## Ti3GaAl2 (space group #10)
MACE-MPA-0 (machine-learned potential) results
incompressibility: 124 GPa

## GeSnSTe (space group Amm2), sheet, 1 layer
HSE06 results
remark: doubtful
valence band maximum below the vacuum level: 4.5 eV

## LiSiNO (space group Pca21), (100) surface, 10.4 Å film
HSE06@PBE results
valence band maximum below the vacuum level: 7.0 eV

## BiSbTe3 (space group #160)
PBE+D3(BJ) results
volume per atom: 33 Å^3/atom

## InGaSSe (space group #164), nanosheet, 1 layer thick
PBE+D3(BJ) results
avg. NN distance rNN: 2.514 Å
thickness d from the bottommost to the topmost atom: 5.052 Å
lattice parameter a: 3.798 Å

## Hf6NbN7 (space group #166), O incorporated on the N sublattice (site 2 of 4), O doping level: 14.3%
AM05 results
remark: doubtful: the average over energy may be far from the value at the Fermi level itself, and can even change the other way
D(E) averaged from about 0.4 eV below to about 0.4 eV above EF: 0.335 states/eV per atom

## Zr2TaC2N (space group #139), neutral H interstitial, simulation box of 30 atoms
PBEsol results
D(E) averaged from about 0.4 eV below to about 0.4 eV above EF: 0.269 states/eV per atom

## ordered InTe0.5Se0.5 (space group #160), nanosheet, N = 2 layers
PBE+D3(BJ) results
avg. NN distance rNN: 2.747 Å
thickness d from the bottommost to the topmost atom: 13.96 Å
average layer-to-layer distance: 8.480 Å

## SnSSe (space group #10)
PBE+D3(BJ) results
average layer-to-layer distance: 5.929 Å

## TaCu (space group R-3m), (11-20) surface, 8.4 Å film
PBE results
E_surf: 1.9 J/m^2

## LiGaMo2O8 (space group #2)
HSE06@PBE results
computed widest band gap in the vicinity of the Fermi level: 5.175 eV
computed energy of the lowest unoccupied state relative to the highest occupied state: 5.175 eV

## WP (space group #187), neutral P vacancy, simulation box of 36 atoms
PBE results
avg. 1NN radial relaxation around the defect (+ outward, − inward): -0.010 Å
max. displacement of host atoms: 0.060 Å